Simulation summary

- La2PdSe3 [#62]: r²SCAN+rVV10 electron effective mass along [010] 0.67 mₑ, electron effective mass me* along the a direction 1.4 mₑ, electron effective mass along [001] 2.1 mₑ